Simulation summary

Formula; Case; Method; Remark; Impurity segregation energy with respect to the substitutional position in bulk Ru (negative = attractive) [eV]
Ge atom at the [1-210]-axis symmetric tilt grain boundary on the (20-21) plane of hcp Ru; one solute per 0.72 nm² of GB, occupying the most loosely packed Ru site; r2SCAN; this method missed its lab check; -0.59